Simulation summary

formula & symmetry & theory & result \\
\hline
MoV & Fd-3m & PET-OMAD-S (machine-learned potential) & Hill-averaged shear modulus GH 56.87 GPa; Young's modulus (Voigt–Reuss–Hill average) 156.8 GPa; elastic constant C11 335.4 GPa; elastic constant C12 155.5 GPa; elastic constant C44 41.47 GPa; Voigt-Reuss-Hill Poisson ratio ν_VRH 0.379 \\
Ge₄Mo₃Si₄W & Immm & PET-OMat-S (machine-learned potential) & Hill-averaged shear modulus GH 139.9 GPa; Young's modulus (Voigt–Reuss–Hill average) 332.9 GPa; frequency of the highest optical mode at Γ in the computed cell 363.9 cm⁻¹; mixing energy relative to MoSiGe and WSiGe in the Cmmm structure 0.651 meV/atom; Voigt-Reuss-Hill Poisson ratio ν_VRH 0.190; vL (polycrystal) 6.611 km s⁻¹ \\
Ir₈Ti & I4/mmm & PET-OMat-S (machine-learned potential) & Hill-averaged shear modulus GH 177.4 GPa; Young's modulus (Voigt–Reuss–Hill average) 446.0 GPa; elastic constant C11 578.1 GPa; elastic constant C12 118.5 GPa; elastic constant C13 221.2 GPa; elastic constant C33 470.2 GPa \\
AlCoLiTa & F-43m & r²SCAN & Hill-averaged shear modulus GH 113.0 GPa; Young's modulus (Voigt–Reuss–Hill average) 276.0 GPa; elastic constant C11 286.4 GPa; elastic constant C12 104.3 GPa; elastic constant C44 130.5 GPa; Voigt-Reuss-Hill Poisson ratio ν_VRH 0.221 \\
Ag₂Cu₅ & R-3m & MACE-MPA-0 (machine-learned potential) & Hill-averaged shear modulus GH 37.04 GPa; Young's modulus (Voigt–Reuss–Hill average) 100.2 GPa; elastic constant C11 183.8 GPa; elastic constant C12 92.74 GPa; elastic constant C13 71.55 GPa; elastic constant C33 180.3 GPa \\
Co₅FePd₂ & P3m1 & MACE-MPA-0 (machine-learned potential) & Hill-averaged shear modulus GH 64.34 GPa; Young's modulus (Voigt–Reuss–Hill average) 171.6 GPa; elastic constant C11 281.6 GPa; elastic constant C12 141.1 GPa; elastic constant C13 102.2 GPa; elastic constant C33 291.0 GPa \\
Co₄Ge₆Hf & I-42m & PET-OMat-S (machine-learned potential) & Hill-averaged shear modulus GH 67.14 GPa; Young's modulus (Voigt–Reuss–Hill average) 172.9 GPa; elastic constant C11 250.8 GPa; elastic constant C12 78.48 GPa; elastic constant C13 71.85 GPa; elastic constant C33 273.8 GPa \\
Bi₆MoO₁₂ & R-3 & GGA-PBEsol & Hill-averaged shear modulus GH 32.11 GPa; Young's modulus (Voigt–Reuss–Hill average) 86.34 GPa; elastic constant C11 132.8 GPa; elastic constant C12 69.94 GPa \\